## c-indium(III) oxide, Va_In defect, In site type: 6 × O at mean 2.19 Å, spin polarization 3 μB at q = +2 and 2 μB at q = +1
HSE06 + one-dimensional multiphonon theory results
remark: the same atoms are lower as another defect; the spin is unsure; the host also self-traps holes; the repulsion is overstated; such values missed their lab check badly, and real capture can be far faster
hole capture cross-section σp at 300 K via direct multiphonon emission, defect charge q = +1 before capture: 6.5e-22 cm²
hole capture cross-section σp at 150 K via direct multiphonon emission, defect charge q = +1 before capture: 7.9e-24 cm²
hole capture cross-section σp at 450 K via direct multiphonon emission, defect charge q = +1 before capture: 5.2e-21 cm²
Cp (300 K, direct multiphonon capture, defect charge q = +1 before capture): 3.4e-15 cm³/s
thermal activation energy of σp near 300 K, hole capture by the defect in charge state +1: 0.14 eV

## beta-silicon nitride (P63/m), Fe_i defect, spin state with total moment 4 μB for defect charge +2 and 3 μB for defect charge +1
r2SCAN + one-dimensional multiphonon theory with HSE06 coupling results
remark: other routes probably dominate; such values missed their lab check badly, and real capture can be far faster
hole capture cross-section σp at 300 K via direct multiphonon emission, defect charge q = +1 before capture: 4e-24 cm²

## alpha-quartz SiO2 (P3221), interstitial O, net spin 1 μB at charge -1 and 0 μB at charge -2, in a metastable form at charge -1
HISS + one-dimensional multiphonon theory with HSE06 coupling results
remark: the repulsion is overstated; depends on where the coupling is taken; such values missed their lab check badly, and real capture can be far faster
electron capture cross section by direct multiphonon emission at 300 K for the defect in charge state -1: 1.2e-22 cm²

## zinc-blende GeSi (F-43m), Mn_Si defect, atomically ordered alloy, net magnetization 4 μB/cell (q = -1), 5 μB/cell (q = -2)
r2SCAN + one-dimensional multiphonon theory with HSE06 coupling results
remark: other routes probably dominate; such values missed their lab check badly, and real capture can be far faster
electron capture cross section by direct multiphonon emission at 300 K for the defect in charge state -1: 1.1e-18 cm²

## sinoite (disilicon dinitride oxide), Zn_Si defect, spin state with total moment 3 μB for defect charge +1 and 2 μB for defect charge 0, metastable form of the defect at charge 0
HSE06 + one-dimensional multiphonon theory results
remark: the spin is unsure; near or past the s-wave limit, so it only shows fast capture; such values missed their lab check badly, and real capture can be far faster
hole capture cross-section σp at 300 K via direct multiphonon emission, defect charge q = 0 before capture: 2.1e-14 cm²
hole capture cross-section σp at 150 K via direct multiphonon emission, defect charge q = 0 before capture: 3e-14 cm²
hole capture cross-section σp at 450 K via direct multiphonon emission, defect charge q = 0 before capture: 1.6e-14 cm²
Cp (300 K, direct multiphonon capture, defect charge q = 0 before capture): 1.6e-07 cm³/s
thermal activation energy of σp near 300 K, hole capture by the defect in charge state 0: -0.02 eV

## monoclinic hafnia, (Nb_Hf–Va_O) defect complex, 3-coordinate O site, mean O–Hf bond length 2.08 Å, spin-only moments 1 μB (charge -2) and 2 μB (charge -3), charge -2 in a higher-lying local minimum
HSE06 + one-dimensional multiphonon theory results
remark: a lower electronic state was found; the spin is unsure; such values missed their lab check badly, and real capture can be far faster
electron capture cross section by direct multiphonon emission at 300 K for the defect in charge state -2: 2e-19 cm²
electron capture cross section by direct multiphonon emission at 150 K for the defect in charge state -2: 7.3e-21 cm²
electron capture cross section by direct multiphonon emission at 450 K for the defect in charge state -2: 9.3e-19 cm²
Cn (300 K, direct multiphonon capture, defect charge q = -2 before capture): 1.9e-12 cm³/s
thermal activation energy of σn near 300 K, electron capture at q = -2: 0.11 eV

## zinc-blende indium(III) phosphide (F-43m), Li_In defect, spin state with total moment 1 μB for defect charge -1 and 0 μB for defect charge -2
HSE06 + one-dimensional multiphonon theory results
remark: other routes probably dominate; such values missed their lab check badly, and real capture can be far faster
electron capture cross section by direct multiphonon emission at 300 K for the defect in charge state -1: 4.4e-20 cm²
electron capture cross section by direct multiphonon emission at 150 K for the defect in charge state -1: 1.6e-22 cm²
electron capture cross section by direct multiphonon emission at 450 K for the defect in charge state -1: 4.6e-19 cm²
Cn (300 K, direct multiphonon capture, defect charge q = -1 before capture): 1.8e-12 cm³/s
thermal activation energy of σn near 300 K, electron capture at q = -1: 0.18 eV

## 4H-silicon carbide, Be_C defect, C(k) site, total magnetization 0 μ_B (q = +4) and 1 μ_B (q = +3)
DD-r2SCAN + one-dimensional multiphonon theory with HSE06 coupling results
remark: it has rearranged away from the named sites; an unsure charge correction; the repulsion is overstated; such values missed their lab check badly, and real capture can be far faster
hole capture cross-section σp at 300 K via direct multiphonon emission, defect charge q = +3 before capture: 9.6e-22 cm²

## monoclinic IGZO (InGaZnO4) (P2/m), (Va_Zn–H_i) defect complex, ordered cations, spin moment of 1 μB in the +2 charge state and 0 μB in the +1 charge state
HSE06 + one-dimensional multiphonon theory results
remark: other routes probably dominate; depends on where the coupling is taken; such values missed their lab check badly, and real capture can be far faster
electron capture cross section by direct multiphonon emission at 300 K for the defect in charge state +2: 2.8e-20 cm²
electron capture cross section by direct multiphonon emission at 150 K for the defect in charge state +2: 1.3e-21 cm²
electron capture cross section by direct multiphonon emission at 450 K for the defect in charge state +2: 3.2e-19 cm²
Cn (300 K, direct multiphonon capture, defect charge q = +2 before capture): 6.5e-13 cm³/s
thermal activation energy of σn near 300 K, electron capture at q = +2: 0.15 eV

## wurtzite aluminum nitride (P63mc), Si_Al defect, spin state with total moment 1 μB for defect charge 0 and 0 μB for defect charge -1
r2SCAN + one-dimensional multiphonon theory with HSE06 coupling results
remark: one charge is never the lowest (negative U); such values missed their lab check badly, and real capture can be far faster
electron capture cross section by direct multiphonon emission at 300 K for the defect in charge state 0: 1.5e-20 cm²

## wurtzite gallium(III) nitride (P63mc), (Va_Ga–Va_N) defect complex, spin state with total moment 1 μB for defect charge -1 and 0 μB for defect charge -2
DD-r2SCAN + one-dimensional multiphonon theory with HSE06 coupling results
remark: from an extrapolated curve; other routes probably dominate; such values missed their lab check badly, and real capture can be far faster
hole capture cross-section σp at 300 K via direct multiphonon emission, defect charge q = -2 before capture: 8.8e-22 cm²

## β-Ga2O3 (C2/m), Mn on Ga's site, on the Ga site with 6 O neighbours at a mean 2.00 Å, net spin 3 μB at charge +1 and 4 μB at charge 0
r2SCAN + one-dimensional multiphonon theory with HSE06 coupling results
remark: the host also self-traps holes; such values missed their lab check badly, and real capture can be far faster
hole capture cross-section σp at 300 K via direct multiphonon emission, defect charge q = 0 before capture: 8.9e-17 cm²

## monoclinic zirconium dioxide (P21/c), Re_Zr defect, spin state with total moment 1 μB for defect charge +2 and 2 μB for defect charge +1
HSE06 + one-dimensional multiphonon theory results
remark: the host also self-traps holes; from an extrapolated curve; such values missed their lab check badly, and real capture can be far faster
hole capture cross-section σp at 300 K via direct multiphonon emission, defect charge q = +1 before capture: 8.4e-21 cm²
hole capture cross-section σp at 150 K via direct multiphonon emission, defect charge q = +1 before capture: 5.6e-22 cm²
hole capture cross-section σp at 450 K via direct multiphonon emission, defect charge q = +1 before capture: 5.5e-20 cm²
Cp (300 K, direct multiphonon capture, defect charge q = +1 before capture): 5.4e-14 cm³/s
thermal activation energy of σp near 300 K, hole capture by the defect in charge state +1: 0.11 eV

## hexagonal lanthana, Va_La defect, spin state with total moment 1 μB for defect charge 0 and 0 μB for defect charge -1, metastable form of the defect at charge 0
HISS + one-dimensional multiphonon theory with HSE06 coupling results
remark: the same atoms are lower as another defect; the host also self-traps holes; from an extrapolated curve; other routes probably dominate; near or past the s-wave limit, so it only shows fast capture; such values missed their lab check badly, and real capture can be far faster
hole capture cross-section σp at 300 K via direct multiphonon emission, defect charge q = -1 before capture: 2.9e-14 cm²

## sapphire (aluminum oxide), Ru_Al defect, spin state with total moment 2 μB for defect charge +1 and 1 μB for defect charge 0
r2SCAN + one-dimensional multiphonon theory with HSE06 coupling results
remark: from an extrapolated curve; depends on where the coupling is taken; such values missed their lab check badly, and real capture can be far faster
hole capture cross-section σp at 300 K via direct multiphonon emission, defect charge q = 0 before capture: 7.4e-19 cm²

## silicon-I, (Sn_Si–Va_Si) defect complex, spin state with total moment 2 μB for defect charge 0 and 1 μB for defect charge -1
r2SCAN + one-dimensional multiphonon theory with HSE06 coupling results
remark: it has rearranged away from the named sites; the spin is unsure; from an extrapolated curve; other routes probably dominate; such values missed their lab check badly, and real capture can be far faster
hole capture cross-section σp at 300 K via direct multiphonon emission, defect charge q = -1 before capture: 7.9e-24 cm²

## C (Fd-3m), Sb on C's site, net spin 0 μB at charge +1 and 1 μB at charge 0
HISS + one-dimensional multiphonon theory with HSE06 coupling results
remark: from an extrapolated curve; near or past the s-wave limit, so it only shows fast capture; such values missed their lab check badly, and real capture can be far faster
electron capture cross section by direct multiphonon emission at 300 K for the defect in charge state +1: 7.9e-13 cm²